Q: What does PET-MAD-S 1.6+D3(BJ) (machine-learned potential) give for CdHg3Se2Te2 (Cmm2)?
A: The bulk elastic modulus is 44 GPa.

Task: estimate the HSE06 result for CdMg2ZnS4 (P3m1).
Answer: heat of formation -1.2 eV atom⁻¹

Task: estimate the MS-PBEl result for Ag2CdSiSTe3 (Cm).
Answer: heat of formation -0.2 eV atom⁻¹

Task: estimate the revTPSS result for MgCd2Hg2S5 (R3m) (P = 4 GPa).
Answer: calculated E_g (direct) 0.666 eV